transition-state theory on optB88-vdW//r2SCAN+rVV10 predicts that the reaction HfCp2Cl2 → Hf(C5H5)Cl2* + C5H5* (with further changes of bonds; HfCp2Cl2 = dichlorobis(cyclopentadienyl)hafnium) on clean C54-TiSi2(001) surface (at a gas pressure of 10 Pa, in a 1.57 nm² simulation cell) (remark: r2SCAN+rVV10 missed its lab check on sticking probabilities; a higher saddle may lie on the way; other bonds change too; the adsorbed molecule has a nearly broken bond; the saddle may be that of another motion; the slab has a lower form) has a log10 k_fwd (k_fwd in s⁻¹, adsorbed reactant) at 250 °C of 12.7.

ωB97M-V/SMD//B3LYP-D4 predicts that the reaction of aqueous HF2⁻ with Si(OSiH3)(SiH3)2-H (a cluster model of the native oxide on silicon) that breaks the Si-H bond (3 additional explicit H₂O, etchant at 1 mol L⁻¹, associative reaction path) (remark: this method missed its lab check; no saddle was found, so a constrained structure stands in for it) has a G(TS1) − G(separated reactants) for Si–F formation at 25 °C of 84.0 kJ/mol.

rev-vdW-DF2 predicts that PH3(ads) on clean Mo(110) (coverage 0.89 per nm², reacted: split into P (on Mo) and 3 × H (on Mo), 3 P-H bonds opened) (remark: the same calculation in r2SCAN+rVV10 missed its lab check; other products may be lower) has a reactive adsorption energy from the gas (negative if exothermic) of -4.46 eV.

LDA predicts that a bilayer of α-In2Se3-type In2S3 (fourfold side down) in AbBcA BcCaB stacking (bottom-up stacking notation, uppercase anions) (remark: not checked against measurements; rough, as the gap is nearly or fully closed; a layer's own planes slip at some shifts, so it may keep its form only by symmetry) has a valence band edge E_v relative to the vacuum above the top surface of -7.172 eV and a CBM energy referenced to the top-surface vacuum level of -7.207 eV.

ωB97M(2)//PBE0-D3(BJ) predicts that the gas-phase reaction RhBr3 + NH3 → RhBr2(NH2) + HBr (remark: not checked against measurements; a ground state's spin is unsure) has a reaction enthalpy at 298 K of 38.3 kJ/mol.

transition-state theory on optB88-vdW//r2SCAN+rVV10 predicts that HfI4 adsorbed on a full inhibitor layer of bis(dimethylamino)dimethylsilane (bound by SiMe2(NMe2)2 + H* → SiC4H12N* + C2H7N; 2.1 per nm²) on amorphous SiO2 with 4.1 OH/nm² (at a gas pressure of 10 Pa, in a 1.45 nm² simulation cell) (remark: not checked against measurements; one patch of a glass that a learned potential made; the slab has a lower form; with estimated vibrations) has a log₁₀ of the equilibrium fractional surface coverage of the undissociated molecule at 250 °C, reactions excluded of -8.9.

r2SCAN + T-matrix gives an antimony substitutional on boron in zinc blende BP in F-43m (in the q = +2 charge state) (remark: not checked against measurements) a ν_res for phonon scattering of 3.8 THz.

HSE06 + Boltzmann transport with a constant relaxation time predicts that tetragonal CsCu4Se3 in P4/mmm (r2SCAN-optimized geometry) (remark: the same calculation in r2SCAN missed its lab check on Hall coefficients for a constant mean free path; so anisotropic that a polycrystal's value can lie far from the mean) has an ordinary low-field Hall coefficient R_H for B ∥ a at 295 K (negative for electrons) of 5.09 ×10⁻¹⁰ m³/C, a low-field ordinary Hall coefficient R_H at 295 K for B ∥ c of 5.28 ×10⁻¹⁰ m³/C and a direction-averaged ordinary low-field Hall coefficient R_H at 295 K (negative for electrons) of 5.16 ×10⁻¹⁰ m³/C.

r2SCAN gives interstitial B in monoclinic HfO2 in P21/c (net spin 0 μB at charge +3 and 1 μB at charge +2, in a metastable form at charge +3) (remark: one charge is never the lowest (negative U); the host also self-traps holes; such values missed their lab check) a PL FWHM (0 K, hole capture, initial charge +2) of 0.68 eV.

DD-r2SCAN predicts that substitutional oxygen in diamond cubic Si in Fd-3m (ground-state structure at each charge state q) has a lowest principal elastic dipole moment at charge 0 (positive sign: defect expands the lattice) of -15.1 eV, a second-largest principal component of the elastic dipole tensor for charge state 0 (positive if the defect expands the lattice) of -14.9 eV and a highest principal component of the elastic dipole tensor, P_max (charge state 0, positive for expansion of the host) of 3.7 eV.

r2SCAN gives a pair made of a carbon substitutional on oxygen and a zirconium substitutional on aluminum in alpha-Al2O3 in R-3c (charge -1, C1 symmetry, atom: the defect's C, with 3 Al and 1 Zr as neighbours) a largest wavenumber from the one-atom partial Hessian (rest of the lattice frozen) of 980 cm^-1, a middle principal Einstein frequency of the atom with the rest of the lattice held fixed of 828 cm^-1 and a lowest principal Einstein frequency of the atom with the rest of the lattice held fixed of 601 cm^-1.

HSE06-D3//r2SCAN+rVV10 gives CF3COOH adsorbate on a hydroxylated TiO2(001) anatase surface with a terminal OH coverage of 4.7 per nm² (adsorbed without dissociation, 0.78/nm²) (remark: not checked against measurements; the real surface's reconstruction is left out) an adsorption energy (negative if bound) of -0.92 eV.

PBEsol gives randomly placed Si atoms on Pt sites in PtSi in Pnma (12.0 per 100 lattice sites, or 24% of the Pt sites) (remark: the perfect host distorts too; the lattice partly rebuilt itself on relaxing; a cell changed shape, which a film might not allow; not fully relaxed) a mass density of 9.81 g/cc and a volume change relative to the perfect crystal with the same number of lattice sites (uncertainty at least 0.5 percentage points) of 3.8 %.

ωB97M-V/SMD//B3LYP-D4 with no outer waters predicts that aqueous-phase [CeF2(H2O)6]+ (dodecahedral, doublet) has a WBI_min(Ce–F) of 0.68, a max. WBI(Ce–F) of 0.69, a lowest Ce–H2O bond order (Wiberg) of 0.23 and a maximum cerium–water bond order (Wiberg) of 0.26.

HSE06 at r2SCAN's lattice predicts that a silicon substitutional on yttrium in cubic Y2O3 (charge -1, C1 symmetry, local vibrational mode: the 3rd highest of 3) (remark: its lab check passed, but had no case like this) has a harmonic vibrational frequency of 710 cm^-1.

rev-vdW-DF2 gives SiHF3* on Ir(211) a ΔZPE of adsorption of 0.01 eV, a q_ads (Bader) of -0.04 e, a work function change upon adsorption at one adsorbate per 1.09 nm² of 0.11 eV and an ω_max of the adsorbate (harmonic) of 2278 cm^-1.

r2SCAN+rVV10 gives anatase TiO2 with 1 Sr for Ti and 2 interstitial H in 8 formula units (lowest arrangement found, stress-free, space group P2, the ideal anatase cell's axes a ≤ b) (remark: not checked against measurements; includes local shifts around the defects) a mean polar off-centring of titanium along the a axis of 0.029 Å, an avg. Ti polar shift ∥ b of 0.029 Å, an average polar shift of Ti in the c direction of 0.000 Å and an ionic polarization P_ion (nominal charges) of 3.4 μC/cm2.

optB86b-vdW predicts that AbC CbA-stacked bilayer HfSe2 with antiparallel layer orientation (at 4 GPa vertical pressure, sites listed from the bottom up, capitals for anions) (remark: not checked against measurements; sensitive to the choice of valence shells) has an energy (enthalpy) with respect to AbC AcB stacking of 210.94 meV per unit cell and an interlayer distance between facing atomic planes of 3.224 Å.

RPBE ΔSCF on r2SCAN+rVV10 geometries predicts that a C atom (bonded to 3 C and N; C-C 1.52 to 1.53 Å, C-N 1.55 Å) of intact adsorbed SiH2(NHtBu)2 on adsorbate-free (111) surface of CoSi2 with Si/Co/Si as its top three atomic layers (adsorption density 0.91 nm⁻²) (remark: not checked against measurements; at best metastable, as a reacted form is lower) has a core-level C 1s binding-energy shift (relative to C bonded to N and 3 C in gaseous SiH2(NHtBu)2, after adding the adsorbate-free surface's work function) of 0.02 eV.

DD-PBE0 predicts that fluorine interstitial (F_i) in a-In-Ga-Zn-O with In:Ga:Zn = 1:3:6 (site occupied as fluoride at defect charge -1, Zn cations 2.06, 2.10 and 2.23 Å from F, electron chemical potential at the CBM, ½F2 reference state) (remark: a learned potential made the glass; not checked against measurements; one site in one model) has a formation energy in charge state -1 of -4.14 eV.

r2SCAN gives interstitial chlorine (Cl_{i}) diffusion in cubic PtAl2 in Fm-3m (remark: not checked against measurements; a lower, broken-up form of the interstitial isn't counted; an unconverged hop may be higher; the barrier differs much at the rougher settings that chose the path) a migration energy for three-dimensional diffusion excluding zero-point energy of 0.32 eV and a ZPE-corrected migration barrier for 3D diffusion of 0.32 eV.

r2SCAN predicts that an N dangling bond (backed by three Ga) near the interface of Si3N4 on GaN(1-100) (1.0 Å into the GaN from interface 2, total charge 0, reaction: N• + H2 → N-H + H) (remark: one path at one site in one model; a doubtful saddle; no saddle lies above both ends; more than one step, with one saddle converged; not checked against measurements) has an E_TS relative to neutral DB + H2(g) of 1.02 eV.

ωB97M-V/SMD//B3LYP-D4 predicts that the first transition state in the aqueous cleavage of the Si-N bond of Si(NHSiH3)F2-NHSiH3 (a cluster model of silicon nitride) by F⁻ (3 further explicit waters, etchant at 1 mol/L, associative path; at this point: Si-O forms and H transfer) has a WBI of the Si–N bond to the leaving group of 0.81, a q_IAO(central Si) of 1.91 e, a q_IAO(leaving N) of -1.21 e and a Wiberg index of the developing Si···O bond of 0.16.

r2SCAN ΔSCF on r2SCAN+rVV10 geometries gives an In atom (in C6H15InN; bonded to 2 C, and to 3 Cu of the surface) of reacted (3-dimethylaminopropyl)dimethylindium (split into C6H15InN (on Cu) and CH3 (on Cu)) on Cu(111) (clean surface) (adsorption density 1.14 nm⁻²) (remark: not checked against measurements; other products may be lower) a core-level In 3d5/2 binding-energy shift (relative to In bonded to 3 C and N in gaseous InMe2(dmp), after adding the adsorbate-free surface's work function) of -0.61 eV, an initial-state part of the In 3d5/2 shift (relative to In bonded to 3 C and N in gaseous InMe2(dmp), after adding the adsorbate-free surface's work function) of 2.00 eV and a final-state (screening) part of the In 3d5/2 shift (relative to In bonded to 3 C and N in gaseous InMe2(dmp), after adding the adsorbate-free surface's work function) of -2.61 eV.

HSE06 on r2SCAN geometries gives a Ga atom (bonded to 4 O; 3.60 Å from the defect) at interstitial H (charge -1; as a hydroxyl; nearest metals Ga at 2.4 Å, In at 2.7 Å, Ga at 2.7 Å, In at 2.9 Å and Ga at 3.2 Å) in amorphous InGaZnO4 quenched at 3 K/ps (remark: such values missed their lab check; a learned potential made the glass; it may ionize in a larger cell; metals trap two of the electrons, and in HSE06 such forms are almost never as stable as charge +1) a ⁷¹Ga QCC (C_Q) of 18.1 MHz.

HSE06 predicts that an interstitial iron atom in beta-Si3N4 (charge +2, spin 2, about Ci symmetry, nucleus: Si with 4 N at 1.70 to 1.77 Å, 2.83 Å from the atom with the most spin, mean of 2 alike, the higher in isotropic coupling's size of 2 such) (remark: the isotropic part lacks core polarization) has a weakest principal silicon-29 hyperfine coupling of 0.38 MHz, an intermediate-magnitude principal value of the ²⁹Si hyperfine tensor of 0.41 MHz and a ²⁹Si principal hyperfine coupling constant of largest magnitude of -1.49 MHz.

ωB97X-D3(BJ) predicts that the reactant complex of the gas-phase reaction Hf(MeCp)2(CH3)2 + HOSiH2OSiH2OH → Hf(OSiH2OSiH2OH)(MeCp)(CH3)2 + MeCpH (singlet; path: direct proton transfer from the second OH; second reactant: a molecular model of a pair of neighbouring silanols; surface modeled: silica; MeCpH: 1-methylcyclopentadiene) has a Hf–C distance (bond broken in the reaction) of 2.48 Å, a Hf-C MBO (bond broken on reaction) of 1.70, a H–O distance (bond broken in the reaction) of 0.97 Å, a d(Hf–O) for the bond formed by the reaction of 5.12 Å, a Mayer bond index of the Hf-O bond that the reaction creates of 0.00 and a d(H–C) for the bond formed by the reaction of 4.49 Å.

ωB97X-D3(BJ) predicts that gaseous RuMe3⁺ (triplet, cation of: trimethylruthenium) has a Ru Hirshfeld charge of 0.77 e, a lowest Hirshfeld charge on a single methyl ligand of 0.06 e, a most positive Hirshfeld ligand charge q(CH3) of 0.09 e, a Hirshfeld ρ_s(Ru) of 1.86, a minimum Hirshfeld spin population on a single methyl ligand of 0.01 and a highest Hirshfeld spin population on one methyl ligand of 0.06.

ωB97M(2) with measured sublimation enthalpies and rev-vdW-DF2's formation energy of the solid gives TaI5(g) + 13/2 SiH3Cl(g) → TaSi2(s) + 5/4 SiI4(g) + 13/4 SiH2Cl2(g) + 13/2 H2(g) (remark: the same calculation in ωB97M-V missed its lab check) a reaction enthalpy ΔH at T = 298 K of -1.95 eV.

DD-r2SCAN predicts that Y on Si's site in zinc-blende SiGe in F-43m (an ordered alloy, net spin 1 μB at charge 0 and 0 μB at charge -1) (remark: such barriers missed their lab check, and real ones can be far lower) has a Marcus barrier height for hole trapping at the defect with charge -1 of 0.09 eV.

RPBE gives the bound vacancy–helium pair in cubic Ni in Fm-3m (ferromagnetic, He next to 12 Ni, including the vacancy's formation, He taken from He gas) (remark: not checked against measurements) an E_sol (no ZPE) of 3.29 eV and a heat of solution with zero-point correction of 3.37 eV.

rev-vdW-DF2 on r2SCAN+rVV10 geometries gives the reaction In-O + H2O → In-OH + H-O of one molecule with one In-O bond in a-In2O3 (one typical site with d(In–O) = 2.23 Å, CN(attacked In) = 6 O, CN(leaving O) = 4 In, ∠In–O–In = 101°, 103° and 114° to this bond) (remark: the same calculation in r2SCAN+rVV10 missed its lab check on reaction energies; a learned potential made the glass; other bonds change too; the search is unsure in glasses with a metal; includes a lasting rearrangement of the glass) a ΔE_rxn (vs. free molecule + empty glass, negative = favourable) of 0.63 eV.